K2TlRhCl6 (R-3); r2SCAN+rVV10 shifted to the HSE06 gap; energy at which direct absorption first reaches 1 per micrometre: 2.94 eV; computed blueshift of the absorption onset from the bandgap: 0.00 eV; energy at which direct absorption first reaches 10 per micrometre: 3.07 eV; direct absorption coefficient at 589 nm: 0.00 per μm; ideal solar cell efficiency for a 0.5 μm thick absorber with direct absorption only: 5.3 %
Cs3PbZn2F9 (P-3m1); r2SCAN shifted to the HSE06 gap; energy at which direct absorption first reaches 1 per micrometre: 6.42 eV; computed blueshift of the absorption onset from the bandgap: 0.79 eV; energy at which direct absorption first reaches 10 per micrometre: 6.42 eV; direct absorption coefficient at 589 nm: 0.00 per μm; ideal solar cell efficiency for a 0.5 μm thick absorber with direct absorption only: 0.0 %
C2H5O3Re (P21/c); r2SCAN+rVV10 shifted to the HSE06 gap; energy at which direct absorption first reaches 1 per micrometre: 5.12 eV; computed blueshift of the absorption onset from the bandgap: 0.07 eV; energy at which direct absorption first reaches 10 per micrometre: 5.21 eV; direct absorption coefficient at 589 nm: 0.00 per μm; ideal solar cell efficiency for a 0.5 μm thick absorber with direct absorption only: 0.0 %
Y2ScAlS6 (R3); r2SCAN shifted to the HSE06 gap; energy at which direct absorption first reaches 1 per micrometre: 3.22 eV; computed blueshift of the absorption onset from the bandgap: 0.34 eV; energy at which direct absorption first reaches 10 per micrometre: 3.44 eV; direct absorption coefficient at 589 nm: 0.00 per μm; ideal solar cell efficiency for a 0.5 μm thick absorber with direct absorption only: 2.4 %
AlPO4 (C2); r2SCAN shifted to the HSE06 gap; energy at which direct absorption first reaches 1 per micrometre: 8.97 eV; computed blueshift of the absorption onset from the bandgap: 1.53 eV; energy at which direct absorption first reaches 10 per micrometre: 9.53 eV; direct absorption coefficient at 589 nm: 0.00 per μm; ideal solar cell efficiency for a 0.5 μm thick absorber with direct absorption only: 0.0 %
Mg2BN2Cl (Pbca); r2SCAN shifted to the HSE06 gap; energy at which direct absorption first reaches 1 per micrometre: 6.11 eV; computed blueshift of the absorption onset from the bandgap: 1.06 eV; energy at which direct absorption first reaches 10 per micrometre: 6.70 eV; direct absorption coefficient at 589 nm: 0.00 per μm; ideal solar cell efficiency for a 0.5 μm thick absorber with direct absorption only: 0.0 %
ordered GdI0.5Cl2.5 (Pm); r2SCAN+rVV10 shifted to the HSE06 gap; energy at which direct absorption first reaches 1 per micrometre: 3.87 eV; computed blueshift of the absorption onset from the bandgap: 0.12 eV; energy at which direct absorption first reaches 10 per micrometre: 5.20 eV; direct absorption coefficient at 589 nm: 0.00 per μm; ideal solar cell efficiency for a 0.5 μm thick absorber with direct absorption only: 0.1 %
Sr5H(PO4)3 (P63/m); r2SCAN shifted to the HSE06 gap; energy at which direct absorption first reaches 1 per micrometre: 5.80 eV; computed blueshift of the absorption onset from the bandgap: 0.06 eV; energy at which direct absorption first reaches 10 per micrometre: 5.80 eV; direct absorption coefficient at 589 nm: 0.00 per μm; ideal solar cell efficiency for a 0.5 μm thick absorber with direct absorption only: 0.0 %
Dy3CuGeS7 (P63); r2SCAN shifted to the HSE06 gap (remark: 4f levels left out); energy at which direct absorption first reaches 1 per micrometre: 3.13 eV; computed blueshift of the absorption onset from the bandgap: 0.28 eV; energy at which direct absorption first reaches 10 per micrometre: 3.59 eV; direct absorption coefficient at 589 nm: 0.00 per μm; ideal solar cell efficiency for a 0.5 μm thick absorber with direct absorption only: 3.2 %
C16H14CaN2O4 (C2/c); r2SCAN+rVV10 shifted to the HSE06 gap; energy at which direct absorption first reaches 1 per micrometre: 3.62 eV; computed blueshift of the absorption onset from the bandgap: 0.00 eV; energy at which direct absorption first reaches 10 per micrometre: 3.65 eV; direct absorption coefficient at 589 nm: 0.00 per μm; ideal solar cell efficiency for a 0.5 μm thick absorber with direct absorption only: 0.8 %
C9H11FN2O5 (P2_1); r2SCAN+rVV10 shifted to the HSE06 gap; energy at which direct absorption first reaches 1 per micrometre: 4.62 eV; computed blueshift of the absorption onset from the bandgap: 0.00 eV; energy at which direct absorption first reaches 10 per micrometre: 4.64 eV; direct absorption coefficient at 589 nm: 0.00 per μm; ideal solar cell efficiency for a 0.5 μm thick absorber with direct absorption only: 0.0 %
BiBO3 (P2_1/c); r2SCAN shifted to the HSE06 gap; energy at which direct absorption first reaches 1 per micrometre: 4.74 eV; computed blueshift of the absorption onset from the bandgap: 0.31 eV; energy at which direct absorption first reaches 10 per micrometre: 5.03 eV; direct absorption coefficient at 589 nm: 0.00 per μm; ideal solar cell efficiency for a 0.5 μm thick absorber with direct absorption only: 0.0 %